Calculated properties

Ca₄MgN (C2/m) was studied in optB86b-vdW, where its energy of formation equals -0.38 eV/atom.